DFT results

[a calculation of effective masses (r²SCAN on HSE06's structure, without spin-orbit coupling)] potassium tin antimonide KSnSb (P63mc, no. 186): mean hole effective mass mh* = 0.354 mₑ, m*_DOS,e = 0.218 mₑ, minimum directional electron effective mass = 0.151 mₑ, effective electron mass mn* in the direction of largest mass = 0.306 mₑ, interband spacing to the next-higher band at the electron band edge = 0.53 eV, density of states effective mass of holes mdh = 1.008 mₑ
[r²SCAN] AlGeF7 (Imma, no. 74): volume = 12.6 Å³ per atom
[phonons alone in r²SCAN, at 300 K] strontium palladium hydride SrPd3H2 (R-3m, no. 166): electronic mean free path ℓ at T = 300 K calculated with r²SCAN = 19.0 nm
[a fit to the RPA's screening (on r²SCAN's bands)] defect chalcopyrite CdGa2S4: screening wavenumber = 1.25 Å⁻¹